DFT results

Within r2SCAN+rVV10, Cd₃HgTe₄ (001) in Amm2, orthorhombic is found to have a surface energy of 0.30 J/m². Within r2SCAN meta-GGA, a (211)-oriented surface of SiS₂ (silicon disulfide) in Pn3̄m, cubic is found to have a surface energy of 0.04 J/m². Pt₇Li₄As₆ (111) in Im3̄m, cubic was studied in r2SCAN meta-GGA, where its surface energy equals 0.82 J/m². Within r2SCAN meta-GGA, ZnH₂O (011̄1) in P3m1, trigonal is found to have a surface energy of 0.35 J/m².